Ga3Fe2Mn4 (#139) by r²SCAN → ρ_calc 7.36 g/cm^3, E_hull (compound itself excluded from the hull) 67 meV/atom, crystal binding energy relative to isolated atoms 3.53 eV atom⁻¹, N(E_F) 0.52 per eV per atom
iron diboride (#62) by r²SCAN → electronic contribution to the dielectric constant from r2SCAN 30.37
Ba3PdIn2 (C2/c) by r²SCAN, with independent particles → film extinction coefficient at 248 nm 1.79, film n at 248 nm 1.14
InSbSe4 (#10) by optB86b-vdW → atomic volume 24.9 Å^3/atom
In3CuSb2Te2 (#115) by r²SCANh → computed E_g^dir 0.58 eV, ρ_calc 5.78 g/cm^3, E_hull (compound itself excluded from the hull) 10 meV/atom
Al4Sb3P (#121) by r²SCAN+rVV10 → lattice contribution to the thermal conductivity at 300 K, maximized over direction (Boltzmann equation, r2SCAN functional) 36.95 W m⁻¹ K⁻¹
Ti2CdO5 (#63), gap: HSE06, wavelength: 589, thickness: 500 by r²SCAN with independent particles and HSE06's gap, where absorption reaches 1 per μm → absorption onset (α = 1 μm⁻¹) 4.88 eV
NaBiO3 (Pnma) by r²SCAN+rVV10 → computed band-gap energy 0.91 eV [measured: NaBiO3 (R-3): band gap = 2.62 eV]
Ta2Ni3Se8 (Pbam) by AMSET without the carriers' screening of phonons (r²SCAN's bands fitted to HSE06's, with spin-orbit coupling) → POP share of the total hole scattering rate at 300 K (pure crystal) 90 %, p-type power factor anisotropy at 300 K (AMSET, best-axis peak over worst-axis value at the same doping) 1.5, (S²σ)_max for hole doping along the highest-PF axis (AMSET, T = 300 K) 28.7 μW/(cm K²), AMSET electrical conductivity at 300 K for a hole concentration of 10¹⁹ cm⁻³ 87 S/cm, μ_h (p = 10¹⁹ cm⁻³, 300 K, AMSET) 54 cm² V⁻¹ s⁻¹
bismuth platinate pyrochlore by r²SCANh → net spin moment 0.00 Bohr magnetons per atom
alpha-pentatantalum trisilicide (#140) by r²SCAN+rVV10 → formation energy per atom -0.63 eV atom⁻¹ [measured: formation enthalpy = -335 kJ/mol (298 K)]
strontium metavanadate (#62) by Boltzmann equation in r²SCAN+U → proportion of κ_lat due to intermode phonon tunnelling at 300 K (Boltzmann transport, r²SCAN+U) 12.79 %, ratio of maximum to minimum directional lattice thermal conductivity at 300 K from the Boltzmann transport equation with r2SCAN+U 3.76, smallest principal value of the lattice thermal conductivity tensor at 300 K from the Boltzmann transport equation with r²SCAN+U 1.75 W m⁻¹ K⁻¹, average frequency-normalised phonon broadening at 300 K from r2SCAN+U Boltzmann transport calculations 2.28 %, κ_l,avg at T = 300 K from r²SCAN+U 3.54 W m⁻¹ K⁻¹